First-principles data

crystal  case  method  remark  harmonic wavenumber (intensity-weighted mean) [cm-1]
α-cristobalite SiO2(101) surface with 4.9 single silanol groups per nm²  band of the C-C stretch of CH3 bonded to C (mixed with the rock of CH3 bonded to C; the lower in wavenumber of 2 such; 4 modes per cell) at the reacting site after the step O-H* + Hf(NEt2)4 → O-Hf(NEt2)3* + HNEt2, in-plane cell area of 1.6 nm²  rev-vdW-DF2  such values missed their lab check in r2SCAN+rVV10; the product may have lower forms  891